DFT results

| Crystal | System | Method | Work function Φ [eV] |
|---|---|---|---|
| NiCu2 | (010) film, about 11 Å thick | WC | 4.8 |